Computed values

1. reaction [Co(CH₂N₅)(H₂O)₅]²⁺ + CH₂N₅⁻ ⇌ [Co(CH₂N₅)(CH₃N₅)(OH)(H₂O)₃]⁺ + H₂O in aqueous solution, ligand, in any protonation state: 5-aminotetrazolate: ωB97M-V/SMD//B3LYP-D4 with no outer waters (remark: this method missed its lab check; the method's mean absolute error on like measurements is 9.3 log units; a ligand is largely a radical, so the oxidation state is only formal) base-10 logarithm of the binding constant K at 25 °C 5.1, Δ_rG⦵(25 °C) -28.9 kJ/mol
2. reaction [Sc(C₆H₄O₂)(H₂O)₄]⁺ + C₆H₄O₂²⁻ ⇌ [Sc(C₆H₄O₂)₂(H₂O)₂]⁻ + 2 H₂O in aqueous solution, ligand, in any protonation state: catecholate: r2SCAN-D4/SMD//B3LYP-D4 with no outer waters (remark: the same calculation in ωB97M-V/SMD missed its lab check; the method's mean absolute error on like measurements is 10.1 log units) base-10 logarithm of the binding constant K at 25 °C 26.9
3. reaction [La(C₂O₄)(H₂O)₆]⁺ + C₂O₄²⁻ ⇌ [La(C₂O₄)₂(H₂O)₄]⁻ + 2 H₂O in aqueous solution, ligand, in any protonation state: oxalate: ωB97M-V/SMD//B3LYP-D4 with 12 explicit outer waters (remark: this method missed its lab check; the method's mean absolute error on like measurements is 2.5 log units) base-10 logarithm of the binding constant K at 25 °C 4.1, Δ_rG⦵(25 °C) -23.7 kJ/mol
4. the aqueous equilibrium [RhCl2(H2O)4]⁺ + Cl⁻ ⇌ [RhCl3(H2O)3] + H2O: ωB97M-V/C-PCM//B3LYP-D4 with no outer waters (remark: the same calculation in ωB97M-V/SMD missed its lab check) base-10 logarithm of the binding constant K at 25 °C 9.8
5. displacement of 2 H₂O from aqueous [Rh(H₂O)₆]³⁺ by one C₃H₂O₄²⁻ ion to form [Rh(C₃H₂O₄)(H₂O)₄]⁺, ligand, in any protonation state: malonate: LC-ωPBE-D3(BJ)/SMD//B3LYP-D4 with no outer waters (remark: the same calculation in ωB97M-V/SMD missed its lab check; the method's mean absolute error on like measurements is 10.4 log units) base-10 logarithm of the binding constant K at 25 °C 28.7
6. reaction [La(C₂H₄NO₂)(H₂O)₈]²⁺ + C₂H₄NO₂⁻ ⇌ [La(C₂H₄NO₂)₂(H₂O)₅]⁺ + 3 H₂O in aqueous solution, ligand, in any protonation state: glycinate: ωB97M-V/SMD//B3LYP-D4 with 12 explicit outer waters (remark: this method missed its lab check; the method's mean absolute error on like measurements is 2.5 log units) base-10 logarithm of the binding constant K at 25 °C 2.5, Δ_rG⦵(25 °C) -14.1 kJ/mol
7. the aqueous equilibrium [Ag(C3H4N2)(OH)] + C3H3N2⁻ ⇌ [Ag(C3H3N2)2]⁻ + H2O, ligand, in any protonation state: imidazole: r2SCAN-D4/SMD//B3LYP-D4 with no outer waters (remark: the same calculation in ωB97M-V/SMD missed its lab check; the method's mean absolute error on like measurements is 10.1 log units) base-10 logarithm of the binding constant K at 25 °C 8.7
8. aqueous equilibrium [Cu(CN)2(H2O)2]⁻ + CN⁻ ⇌ [Cu(CN)3]²⁻ + 2 H2O, ligand, in any protonation state: cyanide: r2SCAN-D4/SMD//B3LYP-D4 with 12 explicit outer waters (remark: the same calculation in ωB97M-V/SMD missed its lab check; the method's mean absolute error on like measurements is 2.9 log units) base-10 logarithm of the binding constant K at 25 °C 5.7